According to r2SCAN+rVV10, a surface Si atom (bonded to 3 Co and 3 Si, and to Cl of the adsorbate; level with the adsorbate-free surface's top heavy atom) beside reacted SiH2Cl2 (split into ClH2Si (on Co and Si) and Cl (on Co and Si)) on CoSi<sub>2</sub>(111) (bare, Si-Co-Si termination) (coverage 0.91 per nm²) (remark: other products may be lower) has a shortest Si–Co bond length of 2.21 Å, a longest Si–Co bond length of 2.32 Å, a length of the shortest silicon–silicon bond of 2.59 Å, a d<sub>max</sub>(Si–Si) of 2.61 Å and a d(Si–Cl_ads) of 2.18 Å.

According to RPBE//r2SCAN+rVV10, the reaction Ga* + 3 F* + 3 H2(g) → Ga vacancy + GaH3(g) + 3 HF(g) at a top Ga atom (originally bonded to 3 F and 2 O) on (010) surface of fluorinated β-Ga<sub>2</sub>O<sub>3</sub>, 11.6 F atoms/nm² (1.37 nm² cell) (remark: r2SCAN+rVV10 missed its lab check on which materials etch; the surface is metastable, as it has a lower form) has an overall reaction energy, normalised to the number of atoms removed of 3.86 eV.